Calculated properties

| Formula | Symmetry | Case | Method | Remark | Result |
|---|---|---|---|---|---|
| orthorhombic SrCuZn2In | Imm2 | in the unit cell of SrAgZn2In | AM05 | - | electronic density of states near the Fermi level (within about 0.2 eV) 0.546 states/eV per atom |
| orthorhombic ScW5 | Cmmm | - | LDA | - | electronic density of states near the Fermi level (within about 0.2 eV) 0.624 states/eV per atom |
| cubic SbRh3 | Pm-3m | - | HSE06 | - | electronic density of states near the Fermi level (within about 0.2 eV) 0.252 states/eV per atom; mean carrier speed at the Fermi energy 5.039 10⁵ m/s |
| monoclinic VZn | P2_1/m | - | optPBE-vdW | - | electronic density of states near the Fermi level (within about 0.2 eV) 0.948 states/eV per atom |
| tetragonal Pt2Cu5Ni | I4/mmm | - | BEEF-vdW | doubtful: the average over energy may be far from the value at the Fermi level itself, and can even change the other way | electronic density of states near the Fermi level (within about 0.2 eV) 0.729 states/eV per atom |
| orthorhombic Tl2O2ClI | Pmm2 | +3.6% isotropic strain within the (001) plane | LDA | - | electronic density of states near the Fermi level (within about 0.2 eV) 0.173 states/eV per atom |
| orthorhombic MgRuSn | Pmmm | in the unit cell of MgRuGa | HSE06 | - | electronic density of states near the Fermi level (within about 0.2 eV) 0.315 states/eV per atom; mean carrier speed at the Fermi energy 9.092 10⁵ m/s |
| Ti2Li | I4/mmm | on the lattice of Ti2Ag | PBEsol | - | electronic density of states near the Fermi level (within about 0.2 eV) 0.747 states/eV per atom; mean carrier speed at the Fermi energy 3.126 10⁵ m/s |
| orthorhombic Hf3TaN4 | Pmm2 | - | r2SCAN | - | electronic density of states near the Fermi level (within about 0.2 eV) 0.311 states/eV per atom |
| cubic CaLaCoGa | F-43m | - | HSE06 | not the ground state | electronic density of states near the Fermi level (within about 0.2 eV) 0.447 states/eV per atom; spin polarisation in the vicinity of the Fermi level 25.81 %; Voigt–Reuss–Hill shear modulus 29.48 GPa; Young's modulus (Voigt–Reuss–Hill average) 73.19 GPa; C11 74.93 GPa; C12 33.29 GPa |
| Hf4AlPb | I422 | - | TM | - | electronic density of states near the Fermi level (within about 0.2 eV) 0.609 states/eV per atom |
| Heusler TiCu2Al | - | uniaxially strained by +1.5% along [110] | PBEsol | - | electronic density of states near the Fermi level (within about 0.2 eV) 0.426 states/eV per atom; mean carrier speed at the Fermi energy 4.925 10⁵ m/s; E_strain 1.365 meV/atom; stress along the uniaxial loading direction (positive for tension) 2.438 GPa |